{"compound": "Ir6Mg2B", "space_group": "Fm-3m", "system": "(100)-oriented surface", "method": "DFT (r2SCAN)", "E_surf [J/m^2]": 2.5}
{"compound": "Ga4Au3Sr", "space_group": "P4/mmm", "system": "(112)-oriented surface", "method": "DFT (r2SCAN)", "E_surf [J/m^2]": 0.8}
{"compound": "Y3C2", "space_group": "C2/m", "system": "(130) surface", "method": "DFT (r2SCAN)", "E_surf [J/m^2]": 1.2}
{"compound": "K2ZrGe2O7", "space_group": "C2/c", "system": "(10-1) surface", "method": "DFT (r2SCAN)", "E_surf [J/m^2]": 0.9}
{"compound": "ScCuSe2", "space_group": "I-42d", "system": "(110)-oriented surface", "method": "r²SCAN+rVV10", "E_surf [J/m^2]": 0.6}
{"compound": "Nb3N2", "space_group": "R-3c", "system": "(20-25)-oriented surface", "method": "DFT (r2SCAN)", "E_surf [J/m^2]": 2.6}
{"compound": "InCoGe", "space_group": "Pnma", "system": "(001)-oriented surface", "method": "DFT (r2SCAN)", "E_surf [J/m^2]": 0.9}
{"compound": "Co7Y2B3", "space_group": "P6/mmm", "system": "(0001)-oriented surface", "method": "DFT (r2SCAN)", "E_surf [J/m^2]": 2.1}
{"compound": "CoMoP", "space_group": "Pnma", "system": "(013)-oriented surface", "method": "DFT (r2SCAN)", "E_surf [J/m^2]": 2.4}
{"compound": "Ag3Hf2F14", "space_group": "C2/m", "system": "(112) surface", "method": "DFT (r2SCAN)", "E_surf [J/m^2]": 0.4}
{"compound": "AgTe5", "space_group": "Cmcm", "system": "(110) surface", "method": "DFT (r2SCAN)", "remark": "perhaps lowered by a distortion", "E_surf [J/m^2]": 0.2}
{"compound": "Mg3ZnS4", "space_group": "Pmn21", "system": "(230) surface", "method": "DFT (r2SCAN)", "E_surf [J/m^2]": 0.6}
{"compound": "Ru4Cu3O12", "space_group": "Im-3", "system": "(211)-oriented surface", "method": "DFT (r2SCAN)", "E_surf [J/m^2]": 1.5}
{"compound": "Cu4HfSi2", "space_group": "P4_2/mnm", "system": "(210)-oriented surface", "method": "DFT (r2SCAN)", "E_surf [J/m^2]": 1.9}
{"compound": "Cu3AsTe4", "space_group": "I-42m", "system": "(110)-oriented surface", "method": "r²SCAN+rVV10", "E_surf [J/m^2]": 0.5}
{"compound": "Zr5S2", "space_group": "C2/c", "system": "(510)-oriented surface", "method": "DFT (r2SCAN)", "E_surf [J/m^2]": 1.4}
{"compound": "YCu", "space_group": "Cmcm", "system": "(010) surface", "method": "DFT (r2SCAN)", "E_surf [J/m^2]": 1.0}
{"compound": "Ca2MgC3O9", "space_group": "P31c", "system": "(10-12)-oriented surface", "method": "DFT (r2SCAN)", "E_surf [J/m^2]": 0.7}
{"compound": "MnMoAs2", "space_group": "P2_1/m", "system": "(102)-oriented surface", "method": "DFT (r2SCAN)", "E_surf [J/m^2]": 1.0}
{"compound": "Zr2Ga", "space_group": "I4/mcm", "system": "(332) surface", "method": "DFT (r2SCAN)", "E_surf [J/m^2]": 1.9}
{"compound": "Fe7Mn6", "space_group": "R-3m", "system": "(20-25)-oriented surface", "method": "DFT (r2SCAN)", "E_surf [J/m^2]": 2.2}
{"compound": "Ni2Ta8O15", "space_group": "C2/c", "system": "(11-1) surface", "method": "DFT (r2SCAN)", "E_surf [J/m^2]": 1.2}
{"compound": "YMnAl", "space_group": "Imma", "system": "(110) surface", "method": "DFT (r2SCAN)", "E_surf [J/m^2]": 1.4}
{"compound": "TiAl2", "space_group": "Cmmm", "system": "(010) surface", "method": "DFT (r2SCAN)", "E_surf [J/m^2]": 1.7}